DFT results

crystal; symmetry; system; functional; remark; isotropic hyperfine parameter a for ²⁷Al [MHz]; ²⁷Al anisotropic hyperfine constant b (A∥ = a + 2b) [MHz]
AlN; -; pair made of lithium incorporated on the aluminum sublattice and magnesium incorporated on the aluminum sublattice, charge 0, spin 3/2, about Cs symmetry, nucleus: Al with 4 N at 1.87 to 1.89 Å, 3.74 Å from the atom with the most spin, mean of 2 alike; r2SCAN on HSE06 geometries; the isotropic part lacks core polarization; -8.68; 0.29
theta-Al2O3; C2/m; Mg on Al's site next to Si on Al's site, charge -1, spin 1/2, on the Al site with 4 O at a mean 1.77 Å and the Al site with 6 O at a mean 1.93 Å, about C1 symmetry, nucleus: Al with 6 O at 1.86 to 2.00 Å, 3.27 Å from the atom with the most spin; PBEsol on HSE06 geometries; "this charge is never the stable one; the isotropic part lacks core polarization"; 62.8; 2.03